First-principles data

Compound & System & Theory & Remark & ⁷¹Ga quadrupole coupling constant (C_Q) [MHz] & EFG asymmetry parameter η \\
\hline
amorphous InGaZnO4 (cooled at 3 K/ps) & Ga atom (neighbours O at 1.82, 1.87 and 1.88 Å; H at 1.53 Å; nearest metal Ga at 3.02 Å; 1.53 Å from the defect) at an O vacancy holding one H (charge -1; as H on metal; the missing O was bonded to 1 In and 2 Ga; nearest metals Ga at 1.6 Å, In at 1.6 Å, Ga at 2.2 Å, In at 3.1 Å and Ga at 3.6 Å) & HSE06 on r2SCAN geometries & such values missed their lab check; a learned potential made the glass; metals trap two of the electrons, and in HSE06 such forms are almost never as stable as charge +1 & 19.2 & 0.86 \\